formula, space group, theory, "E_onset (direct absorption, α = 1/μm) [eV]", calculated absorption threshold measured from the band-gap energy [eV], "E_onset (direct absorption, α = 10/μm) [eV]", absorption coefficient at 589 nm from direct transitions [per μm], ideal solar conversion efficiency of a 0.5 micron thick PV cell without phonon-assisted absorption [%]
RaCN2, R-3m, r2SCAN shifted to the HSE06 gap, 4.71, 1.12, 5.42, 0.00, 0.0
C23H14Br2O, P-1, r2SCAN+rVV10 shifted to the HSE06 gap, 3.32, 0.03, 3.77, 0.00, 2.1